r2SCAN gives the Σ53 (6-41)[11-2] symmetric tilt grain boundary in rock-salt TiN (remark: not checked against measurements) a work of separation of 3.05 J/m². r2SCAN+rVV10 predicts that 4-atom Cu cluster on α-cristobalite SiO<sub>2</sub>(101) with 4.9 Cl per 100 Å² (most stable configuration found, no reaction with the surface) (remark: this method missed its lab check; rests on an intact structure that is metastable against reacting with the surface; the flat form isn't level) has a binding energy per atom against isolated adatoms (positive if bound) of 1.75 eV, an energy to detach one atom as an isolated adatom of 2.62 eV, an energy per atom relative to the bulk metal of 2.09 eV, a binding energy per atom against free atoms (positive if bound) of 2.05 eV and an energy to split into adsorbed clusters of 2 and 2 atoms of 1.50 eV. HSE06 gives a K-on-Ga substitution in monoclinic Ga<sub>2</sub>O<sub>3</sub> (4i site, CN = 6 (O), mean d = 2.00 Å) (remark: a lower state may be missing; a further charge may be stable) a lowest stable charge of -2 e. HSE06 on r2SCAN geometries predicts that a Zn atom (neighbours O at 1.85, 1.96, 1.99 and 2.04 Å; nearest metal In at 3.08 Å; 3.91 Å from the defect) at interstitial H (charge 0; as H on metal; nearest metals Zn at 1.7 Å, Zn at 1.7 Å, Ga at 3.0 Å, Zn at 3.3 Å and In at 3.4 Å) in low-density amorphous InGaZnO<sub>4</sub> (5.53 g/cm³) (remark: a learned potential made the glass; the structure isn't a minimum in HSE06; this form is never the stable one in HSE06) has a net s spin on the atom (in its PAW sphere) of 0.003 electrons, a net p spin on the atom (in its PAW sphere) of 0.005 electrons and a net d spin on the atom (in its PAW sphere) of 0.007 electrons. PBEsol gives the band of the symmetric N-H stretch of hydrogen-bonded NH2 bonded to Hf and Si (one mode per cell) at the reacting site after the step N-H* + Hf(OMe)4 → N-Hf(OMe)3* + MeOH on β-Si3N4(0001) with 6.0 NH2 and 6.0 NH per nm² (1.5 nm² cell) (remark: not checked against measurements; the product may have lower forms; rough, from few k-points) an infrared intensity (per cell, summed over both in-plane directions) of 99 km/mol. PBEsol on r2SCAN geometries predicts that the I2 stacking fault on (0001) in Ru [No. 194] (ε<sub>zz</sub> = +3% (z ∥ plane normal), enthalpy at the corresponding fixed σ<sub>zz</sub>) (remark: not checked against measurements) has a fault energy of 505 mJ/m². a mean-field microkinetic model on RPBE//rev-vdW-DF2 (worse than guessing on published processes) predicts that thermal atomic layer deposition of Rh on Rh(211) from Rh(acac)(CO)<sub>2</sub> and N<sub>2</sub>H<sub>4</sub>, with the metal precursor dosed first (doses: 10 Pa for 2 s then 100 Pa for 10 s, with 5 s purges, acac: acetylacetonate) (remark: this model missed its lab check; every site acts as a step edge in the model; the precursor already loosens a ligand as it lands; the model has no sink for the precursor's carbon, so any that stays limits growth; no growth of Rh, with solid C favoured; that may be false, as this functional puts deposition too far uphill) has a net Rh growth per cycle (100 °C) of 0.00 atoms/nm². rev-vdW-DF2//r2SCAN+rVV10 gives SO<sub>2</sub>/Si(100)-(2×1)-H (one H bonded to each dimer atom) (coverage 0.85 per nm², reacted: 1 of its O on 1 Si, its S on 1 Si, inserted into a surface bond, and in the surface 1 Si-Si bond opened) (remark: not checked against measurements; other products may be lower) a reactive adsorption energy from the gas (negative if exothermic) of -0.77 eV.